At the level of a mean-field microkinetic model on optB88-vdW//rev-vdW-DF2 (worse than guessing on published processes), the thermal Ni(tmeda)Cl2/N2O ALD process for Ni on Ni(111) (doses: 10 Pa for 2 s then 100 Pa for 10 s, with 5 s purges, tmeda: tetramethylethylenediamine) (remark: this model missed its lab check; the model has no sink for the precursor's carbon, so any that stays limits growth; no growth of Ni, with solid NiO favoured; that may be false, as this functional puts deposition too far uphill) shows a net Ni loading per cycle at T = 200 °C of 0.00 atoms/nm², a net Ni loading per cycle at T = 300 °C of 0.00 atoms/nm² and a net Ni loading per cycle at T = 400 °C of 0.00 atoms/nm². At the level of a mean-field microkinetic model on r2SCAN+rVV10//rev-vdW-DF2 (worse than guessing on published processes), thermal ALD of NiSi on Ni/Si-terminated NiSi(111) from Ni(dmap)2, then SiH4, then H2 (doses: 10 Pa for 2 s then 100 Pa for 10 s then 100 Pa for 10 s, with 5 s purges, dmap: 1-dimethylamino-2-propoxide) (remark: this model missed its lab check; the precursor already loosens a ligand as it lands; the model has no sink for the precursor's carbon, so any that stays limits growth; saturation is unsure, as dense layers rebuild the surface; no growth of NiSi, with solid C favoured; that may be false, as this functional puts deposition too far uphill; not yet steady) shows a net Ni loading per cycle at T = 200 °C of 0.081 atoms/nm² and a net Si loading per cycle at T = 200 °C of 0.070 atoms/nm².